compound  space group  system  method  min. optical phonon freq. at Γ (imag. as negative) [cm-1]
IrAsTe  Pmn21  +1% biaxial strain in the (100) plane  DFT (PBEsol)  94.70